Calculated properties

PET-OMat-S (machine-learned potential) run on Hf1 Ni2 Si2 (P4/nmm, #129), point defect Zr_Hf, site fraction 1/8 finished: substitution energy = -0.30 eV
LDA run on FeBi2 (I4/mcm), Sn substituting for Bi, 1 in 16 (remark: doubtful: it includes the strain energy of another functional's geometry) finished: substitution energy = -0.44 eV